First-principles data

crystal & case & method & remark & quadrupole coupling C_Q of ¹⁷O [MHz] & field-gradient asymmetry η \\
\hline
InGaZnO$_4$ (amorphous, quench rate = 3 K/ps) & O atom (bonded to 3 In and 1 Zn; 3.31 Å from the defect) at interstitial H (charge +1; as a hydroxyl; nearest metals Ga at 2.3 Å, Ga at 2.4 Å, In at 2.6 Å, Ga at 3.0 Å and Ga at 3.0 Å) & r²SCAN & such values missed their lab check; a learned potential made the glass; the sign means little, as η is near 1 & 2.37 & 0.99 \\